Calculated properties

Within PET-OMAD-S (machine-learned potential), CdZnS2 (P3m1) (+1% uniaxial strain along [11-20]) is found to have a strain energy of 0.426 meV/atom and a longitudinal stress in uniaxial tension (+) or compression (−) of 0.618 GPa.
Within PW91, a nanosheet of ReSeTe (remark: doubtful) is found to have an electron work function of 3.55 eV.